DFT results

When Ca<sub>2</sub>MgPt<sub>4</sub>Sn<sub>3</sub> [No. 115] is calculated with r²SCAN, the 5d-projected electron count per Pt site in the occupied bands is 9.2, the mean energy of the filled platinum 5d states measured from the Fermi level is -3.43 eV, the 5s-projected electron count per Sn site in the occupied bands is 1.5, the mean energy of the filled tin 5s states measured from the Fermi level is -7.98 eV, the 5p-projected electron count per Sn site in the occupied bands is 3.1 and the mean energy of the filled tin 5p states measured from the Fermi level is -3.46 eV.
We ran r²SCAN on Mo<sub>2</sub>Rh<sub>5</sub>Pt [No. 38] and found that its reflectance at 450 nm is 72 %, its reflectance at 550 nm is 67 %, its reflectance at 633 nm is 66 % and its reflectance at 650 nm is 66 %.
When Na<sub>2</sub>MgS<sub>2</sub> [No. 72] is calculated with r²SCAN, the electron density-of-states effective mass is 0.30 m_e, the CB effective density of states at 300 K is 4.2e+18 per cm³, the energy of the next conduction band above the lowest one is 1.29 eV, the m<sub>h</sub>* is 2.2 m_e, the valence-band density-of-states effective mass is 5.6 m_e and the effective density of states at the valence band edge at 300 K is 3.3e+20 per cm³.
We ran r²SCAN on Mg5Zn6Al [Immm] and found that its N(E<sub>F</sub>) is 0.29 per eV per atom.
We ran r²SCAN on LaScPd<sub>4</sub> [No. 63] and found that its atomic volume is 19 Å³ per atom.
When Co<sub>2</sub>SnTa<sub>4</sub>Se<sub>12</sub> [No. 12] is calculated with r²SCAN+rVV10, the Co 3d contribution to N(E<sub>F</sub>) in states per eV per Co atom is 0.093, the Sn 5s contribution to N(E<sub>F</sub>) in states per eV per Sn atom is 0.070, the Sn 5p contribution to N(E<sub>F</sub>) in states per eV per Sn atom is 0.088, the Ta 5d contribution to N(E<sub>F</sub>) in states per eV per Ta atom is 0.17 and the Se 4p contribution to N(E<sub>F</sub>) in states per eV per Se atom is 0.059.
We ran r²SCAN+U shifted to the HSE06 gap on AmV(PO<sub>4</sub>)<sub>2</sub> [No. 12] and found that its computed E<sub>onset</sub> − E<sub>g</sub> is 0.03 eV, its lowest photon energy with direct absorption coefficient α<sub>dir</sub> ≥ 10 μm⁻¹ is 5.83 eV, its direct absorption coefficient at 589 nm is 0.00 per μm and its limiting efficiency of a 0.5-micrometre-thick solar cell based on the direct absorption spectrum is 5.2 %.
When V<sub>2</sub>CrCo [No. 123] is calculated with r²SCAN, the modulus of the chromium nuclear quadrupole coupling e²Qq/h is 7.80 MHz, the frequency of the uppermost Cr NQR line is 3.90 MHz, the electric field gradient V<sub>zz</sub> at Co is 1.39 ×10²¹ V/m², the η<sub>Q</sub>(Co) is 0.00, the modulus of the cobalt nuclear quadrupole coupling e²Qq/h is 14.1 MHz and the frequency of the uppermost Co NQR line is 3.03 MHz.